| crystal | space group | system | theory | remark | result |
|---|---|---|---|---|---|
| ordered In₀.₅Al₁.₅O₃ | R3 | Cd on the In site (CdIn), substitution level 1/4 | vdW-DF-C09 | doubtful | total magnetization of the cell 0.000 μ_B; maximum local spin moment 0.000 μ_B |
| wurtzite AlAs | - | S on the As site (SAs), substitution level 1/18 | HSEsol | doubtful | total magnetization of the cell 1 μ_B |
| Ta₂O₅ | Cmmm | Zr on the Ta site (ZrTa), with 25% zirconium | DFT (LDA) | doubtful | total magnetization of the cell 0.100 μ_B; maximum local spin moment 0.024 μ_B |
| rutile GeO₂ | - | N on the O site (NO), substitution level 1/16 | DFT-r2SCAN | - | total magnetization of the cell 1 μ_B |
| InGaSe2 | P-3m1 | Zn substituting for In, 1 in 8 | PBE+D3(BJ) | doubtful: the moment doesn't fit the electron count, so bands are partly filled on this k-mesh | total magnetization of the cell 0.554 μ_B; maximum local spin moment 0.030 μ_B |
| ordered In₀.₅Ga₀.₅N | P3m1 | neutral vacant In site (VIn) (site 1 of 3), 36-atom host supercell | DFT (LDA) | - | total magnetization of the cell 2.999 μ_B; maximum local spin moment 0.260 μ_B |
| ordered GaSe₀.₇₅S₀.₂₅ | P3m1 | P on the Se site (PSe) (site 2 of 3), substitution level 1/12 | DFT (LDA) | doubtful | total magnetization of the cell 0.000 μ_B; maximum local spin moment 0.000 μ_B |
| SnSiO4 | Cmmm | neutral Sn vacancy, 24-atom cell | DFT-PBEsol | doubtful: the moment doesn't fit the electron count, so bands are partly filled on this k-mesh | total magnetization of the cell 1.407 μ_B; maximum local spin moment 0.137 μ_B |
| Hf3ZrO8 | P-42m | Sc substituting for Hf (site 2 of 2), 1 in 6 | DFT-HSE06 | doubtful | total magnetization of the cell 1 μ_B |
| MnMg₆LiO₈ | P4/mmm | neutral vacant O site (VO) (next to 4 Mg and 2 Mn), 32-atom host supercell | DFT-HSE06 | - | total magnetization of the cell 8 μ_B; maximum local spin moment 3.525 μ_B |
| GeS | - | Br on the S site (BrS) in a sheet, substitution level 1/16 | DFT-PBE | doubtful: the moment doesn't fit the electron count, so bands are partly filled on this k-mesh | total magnetization of the cell 0.500 μ_B; maximum local spin moment 0.030 μ_B |
| La2Ti2O7 | Cmc21 | N substituting for O (site 2 of 7), 3.57% N | DFT (LDA) | - | total magnetization of the cell 1 μ_B; maximum local spin moment 0.781 μ_B |
| cubic ZrBaO₃ | - | Sb on the Zr site (SbZr), substitution level 1/7 | DFT-PBE | - | total magnetization of the cell 1 μ_B; maximum local spin moment 0.167 μ_B |
| ZnN2O6 | Pa-3 | Ga substituting for Zn, 1 in 4 | revPBE | - | total magnetization of the cell 1 μ_B; maximum local spin moment 0.045 μ_B |
| WMoO4 | P-6m2 | Cl substituting for O (next to 3 W), 25% Cl | DFT-r2SCAN | doubtful | total magnetization of the cell 0.119 μ_B; maximum local spin moment 0.052 μ_B |
| Al₂Se₃ | R3 | Sb on the Se site (SbSe) (site 2 of 4), substitution level 1/24 | RPBE | - | total magnetization of the cell 0.997 μ_B; maximum local spin moment 0.053 μ_B |